Computed values

SiO2 layer on Si(001), Si dangling bond (backed by three Si, a model of the Pb1 centre) near the interface, 0.6 Å into the Si from interface 2, total charge -1, reaction: Si-H → bare Si + H in a nearby bond / HISS (remark: one path at one site in one model; more than one step, with one saddle converged; the same calculation in HSE06 missed its lab check) / energy of the transition state relative to the neutral passivated site alone and an electron at the conduction edge of Si 3.10 eV
amorphous indium zinc oxide with an atomic In:Zn ratio of 1:2, In atom (with a share of the trapped electrons; neighbours O at 2.09, 2.11 and 2.13 Å; nearest metal Zn at 2.74 Å; 1.59 Å from the defect) at an O vacancy (charge 0; the missing O was bonded to 2 In and 1 Zn; nearest metals In at 1.6 Å, Zn at 1.6 Å, In at 2.1 Å, Zn at 2.9 Å and Zn at 3.2 Å) / LAK ΔSCF on r2SCAN geometries (remark: not checked against measurements; a learned potential made the glass) / ΔBE(In 3d) relative to the In mean in the defect-free film 0.04 eV
shorted metal-ferroelectric-metal structure of Pca2_1 Hf0.5Zr0.5O2(001) with Ta-terminated TaN(111) as top and bottom electrodes, cation-ordered alloy, 8 cation planes thick, rocksalt TaN coherently strained to the film, sharp interfaces, no domain walls, P with respect to cubic fluorite, nitrogen excess of 1/2 per outermost cation at the upper interface, P away from that interface / LDA on r2SCAN+rVV10 geometries (remark: not checked against measurements; an electrode reconstructed) / out-of-plane internal field E_int in the film (positive if parallel to the polarization) 4.0 MV/cm
Si2N2O, recoil event initiated on the nitrogen sublattice, sinoite structure, c < b < a, PKA bonded to 3 Si, 200-atom supercell, 0 K, recoil along [0.24 -0.08 -1], 35° from the direction to a bonded neighbor, impact parameter 1.0 Å with the Si atom 1.4 Å ahead, single trajectory, PKA energy 20.6 eV / HSE06 on r2SCAN geometries (remark: not checked against measurements) / excess potential energy ΔE_pot over the pristine lattice at the trajectory's highest-energy snapshot 17.26 eV